{"compound": "CsEuTe3O8", "space_group": "P-1, triclinic", "method": "r2SCAN meta-GGA", "formation enthalpy [eV per atom]": -1.68}